DFT-r2SCAN gives half-Heusler PdYSb (remark: may be too low, without LO-TO splitting) a maximum phonon wavenumber of 187 cm⁻¹.
DFT-r2SCAN predicts that ordered In₀.₅Al₀.₅P (#115) has a maximum phonon wavenumber of 450 cm⁻¹, a highest LO phonon frequency at Γ of 450 cm⁻¹, a mean vibrational frequency of 255 cm⁻¹, a Debye temperature θ_D from the average phonon frequency of 489 K, a width of the largest phonon bandgap of 25 cm⁻¹ and a zero-point energy of 47.4 meV/atom.
r2SCAN+rVV10 predicts that Ag₃Gd₂CsTe₅ (#63) has a maximum phonon wavenumber of 154 cm⁻¹, a mean vibrational frequency of 89 cm⁻¹, a Debye temperature θ_D from the average phonon frequency of 171 K, a width of the largest phonon bandgap of 0 cm⁻¹, a zero-point energy of 16.6 meV/atom and a specific heat capacity at constant volume c_V (T = 298 K) of 0.191 J g⁻¹ K⁻¹.
r2SCAN+rVV10 gives CdSbS₂Br (#12) a maximum phonon wavenumber of 332 cm⁻¹ and a highest LO phonon frequency at Γ of 332 cm⁻¹.
r2SCAN+U gives BaMn₂O₉P₂ (#5) a maximum phonon wavenumber of 1155 cm⁻¹, a highest LO phonon frequency at Γ of 1155 cm⁻¹, a mean vibrational frequency of 453 cm⁻¹, a Debye temperature θ_D from the average phonon frequency of 870 K, a width of the largest phonon bandgap of 232 cm⁻¹ and a zero-point energy of 84.3 meV/atom.
r2SCAN+rVV10 gives Au₃Rb₅O₂ (#55) a maximum phonon wavenumber of 570 cm⁻¹, a mean vibrational frequency of 123 cm⁻¹, a Debye temperature θ_D from the average phonon frequency of 236 K, a width of the largest phonon bandgap of 211 cm⁻¹, a zero-point energy of 22.9 meV/atom and a specific heat capacity at constant volume c_V (T = 298 K) of 0.225 J g⁻¹ K⁻¹.
r2SCAN+U gives TiGa₂CoO₆ (#146) a maximum phonon wavenumber of 734 cm⁻¹, a highest LO phonon frequency at Γ of 714 cm⁻¹, a mean vibrational frequency of 372 cm⁻¹, a Debye temperature θ_D from the average phonon frequency of 714 K, a width of the largest phonon bandgap of 8 cm⁻¹ and a zero-point energy of 69.2 meV/atom.
r2SCAN+rVV10 gives CH₄N₃Rb (#62) a maximum phonon wavenumber of 3463 cm⁻¹, a mean vibrational frequency of 1073 cm⁻¹, a Debye temperature θ_D from the average phonon frequency of 2059 K, a width of the largest phonon bandgap of 1469 cm⁻¹, a zero-point energy of 199.6 meV/atom and a specific heat capacity at constant volume c_V (T = 298 K) of 0.702 J g⁻¹ K⁻¹.